First-principles data

- Li3BaGe2 (No. 12), (100) face: RPBE (remark: relaxed again to an a axis 7% longer than its try's) adsorption energy of C by RPBE 3.72 eV
- CuPt-ordered Ga0.5Al0.5As (No. 160), (11-20) face: RPBE adsorption energy of C by RPBE 3.78 eV
- CaNi2Si2 (No. 139), (001) face, slab: large: RPBE adsorption energy of C by RPBE 2.58 eV